ZnO (zinc oxide), substitutional phosphorus on the oxygen site (PO), total magnetic moment 0 μB for q = +1 and 1 μB for q = 0 / DD-r²SCAN (remark: one charge is never the lowest (negative U); a lower electronic state was found; one vibration describes it poorly; from an extrapolated curve; such barriers missed their lab check, and real ones can be far lower) / electron capture barrier E_b (classical, CCD, initial charge state q = +1) 0.30 eV
alpha-aluminum oxide, fluorine-hydrogen pair (F_O–Hᵢ), total magnetic moment 1 μB for q = +1 and 0 μB for q = 0 / DD-r²SCAN (remark: one charge is never the lowest (negative U); one vibration describes it poorly; such barriers missed their lab check, and real ones can be far lower) / electron capture barrier E_b (classical, CCD, initial charge state q = +1) 1.18 eV / non-radiative electron-capture barrier by Marcus theory, starting from charge state +1 0.32 eV / classical barrier for hole capture at charge state 0 (configuration-coordinate diagram) 0.74 eV / Marcus-theory energy barrier to hole capture, initial charge 0 0.34 eV